Li2Ti2(PO4)3 [Pbcn] by r2SCAN+U => calculated density 2.91 g cm⁻³
Sc2Mg3Hf2 [Cmmm] by DFT (r2SCAN) (remark: elastically unstable) => calculated density 5.27 g cm⁻³
LaRhSn2 [Cmcm] by DFT (r2SCAN) => calculated density 7.99 g cm⁻³
Sr2O(SO4) [C2/m] by DFT (r2SCAN) (remark: elastically unstable) => calculated density 3.87 g cm⁻³
rutile-like MnC4N6 by DFT (r2SCAN) => calculated density 1.82 g cm⁻³
KF5 [P1] by DFT (r2SCAN) => calculated density 2.28 g cm⁻³
cubic GaMo4S8 by DFT (r2SCAN) => calculated density 5.03 g cm⁻³
Pu3Pd4 [R-3] by DFT (r2SCAN) => calculated density 12.8 g cm⁻³
double perovskite La2MgRhO6 by DFT (r2SCAN) => calculated density 6.76 g cm⁻³
CuAl2O4 [Fd-3m] by DFT (r2SCAN) => calculated density 4.57 g cm⁻³ [observed: density = 4.625 g/cm³ (spinel, X-ray density)]
HfOsAs [P-62m] by DFT (r2SCAN) => calculated density 15.1 g cm⁻³
Ti3Zn2Ga2 [Cmmm] by DFT (r2SCAN) => calculated density 6.45 g cm⁻³
Y4Ir3Au [P4/mmm] by DFT (r2SCAN) => calculated density 11.3 g cm⁻³
Mn2AlO6 [P-31m] by r2SCAN+U => calculated density 4.75 g cm⁻³
PtAg2Ga8 [C2/m] by DFT (r2SCAN) => calculated density 8.18 g cm⁻³
Co2(SO4)3 [R-3c] by r2SCAN+U => calculated density 3.09 g cm⁻³
TiNiBi [Pmma] by r2SCAN+rVV10 (remark: elastically unstable) => calculated density 8.75 g cm⁻³
Zn2VO4 [P4122] by r2SCAN+U => calculated density 5.52 g cm⁻³ [observed: Zn2VO4 (Fd-3m): density = 5200 kg/m³]
SiSeS [C2/m] by r2SCAN+rVV10 => calculated density 2.93 g cm⁻³ [observed: SiSeS (phase not stated): density = 2.63 g/cm³ (orthorhombic, shock-synthesised)]
Sr2CuAu4Sn3 [P-4m2] by DFT (r2SCAN) => calculated density 9.62 g cm⁻³
CaNiPt3B [Cmmm] by DFT (r2SCAN) => calculated density 12.5 g cm⁻³
mitscherlichite (K2CuCl4·2H2O) by DFT (r2SCAN) => calculated density 2.44 g cm⁻³ [observed: density = 2.42 g/cm³ (mitscherlichite)]
Y3Co8Zn [R3m] by DFT (r2SCAN) => calculated density 7.55 g cm⁻³
SrNiPdSn2 [I-4m2] by DFT (r2SCAN) => calculated density 7.14 g cm⁻³